Simulation summary

Calculations on the band of the O-H stretch of hydrogen-bonded OH bonded to Hf and Si (one mode per cell) at the reacting site before the step O-H* + O-HfI3* → (O)2HfI2* + HI (earlier: HfI4 binds at O-H and loses I as HI) on a-SiO2 with 4.1 surface OH sites per nm² (1.5 nm² per periodic cell) with r2SCAN+rVV10 (remark: such values missed their lab check in r2SCAN+rVV10; one small patch, and a learned potential made the glass; rough for a hydrogen-bonded group) yield an anharmonic vibrational frequency in the Morse approximation of 3196 1/cm.